compound; symmetry; method; remark; min. optical phonon freq. at Γ (imag. as negative) [cm-1]
HfAuAl; No. 187; PET-MAD-S 1.6 (machine-learned potential); -; 75.20
cubic antiperovskite Sr3GeO; Pm-3m; BEEF-vdW; doubtful; 61.39